Computed values

crystal  space group  method  result
PbSn3Se4  Cmmm  r²SCAN+rVV10  average partial charge on lead by Bader partitioning 0.91 e; average partial charge on tin by Bader partitioning 0.92 e; average partial charge on selenium by Bader partitioning -0.92 e
Sc3CuIn3Si2  P-62m  DFT-r2SCAN  average partial charge on scandium by Bader partitioning 1.49 e; average partial charge on copper by Bader partitioning -0.76 e; average partial charge on indium by Bader partitioning -0.25 e; average partial charge on silicon by Bader partitioning -1.47 e
Na4PaNp3Se8  R-3m  r²SCAN+rVV10  average partial charge on sodium by Bader partitioning 0.86 e; average partial charge on protactinium by Bader partitioning 1.99 e; average partial charge on neptunium by Bader partitioning 1.72 e; average partial charge on selenium by Bader partitioning -1.32 e
CsFeO2  Pbca  r²SCAN+U  average partial charge on cesium by Bader partitioning 0.84 e; average partial charge on iron by Bader partitioning 1.77 e; average partial charge on oxygen by Bader partitioning -1.31 e